We ran anisotropic Eliashberg theory in r2SCAN on FeSi-type TcSi and found that its r2SCAN superconducting critical temperature from the anisotropic Eliashberg equations with any spin–orbit coupling (SOC) correction applied is 3.0 K.